DFT results

[HSE06 hybrid DFT] tetragonal CoCu8 [No. 139], (001) surface, 5.3 Å thick film: calculated band gap = 0.00 eV